DFT results

Compound, System, Theory, Remark, "Shortest Si-Ta distance (adsorbate Si, surface Ta) [Å]", "Shortest H-Ta distance (adsorbate H, surface Ta) [Å]", Length of the C–H bond in the adsorbed state [Å], Length of the C–Si bond in the adsorbed state [Å], Maximum Si–H bond distance in the adsorbate [Å]
SiH2CH3 adsorbed on Si-terminated TaSi2(10-12) precovered with 17.7 Ta per nm², 1.53 nm² cell, rev-vdW-DF2, an adsorbed state may be short-lived; the layer has a lower arrangement that the search missed, 2.60, 1.98, 1.10, 1.89, 1.86